tin in silicon (001) strained by −3% and exposed to antimony at Δμ = −0.29 eV by DFT-r2SCAN => surface energy 0.663 J/m², clearing potential -0.983 eV, distance to a phase boundary 0.69 eV